DFT results

interstitial H near the Ge(110)/GeO2 interface, 1.8 Å from interface 2 in a-GeO2, bonded to 1 O for q = +1 and to 1 O for q = -1 by TASK (remark: one site in one model; a metastable level in HSE06; the H stays a proton, with its electrons on the stack's own atoms; the same calculation in HSE06 missed its lab check) -> thermodynamic charge-state transition energy (0/-1) from the top of the germanium valence band 0.36 eV